We ran r2SCAN on NbCrMo [Imma] and found that its ρ_calc is 8.626 g/cc, its mean nearest-neighbour distance is 2.660 Å, its cell parameter a is 5.026 Å, its length of lattice vector b is 5.181 Å, its c is 7.123 Å and its mean Cr–neighbor distance (6 nearest neighbors) is 2.528 Å.

When CaF2-type nickel disilicide (-2.25% biaxial strain parallel to (110), zero out-of-plane strain) is calculated with CHGNet 0.3.0 (machine-learned potential), the frequency of the lowest Γ-point optical mode (negative values denote imaginary frequencies) is 191.7 1/cm.

When NbRh4Al5 [P4/mmm] is calculated with PBEsol, the frequency of the lowest Γ-point optical mode (negative values denote imaginary frequencies) is 78.04 1/cm, the phonon-limited basal-plane resistivity at 300 K is 11.24 μΩ·cm, the phonon contribution to the c-axis resistivity at 300 K is 14.75 μΩ·cm, the e-ph coupling constant is 0.197 and the electron MFP at 300 K is 19.13 nm.

When AgInGa4S4Se4 [P-42m] (applied [110]–[001] shear of +2.25%) is calculated with PBEsol, the theoretical direct band gap is 0.628 eV.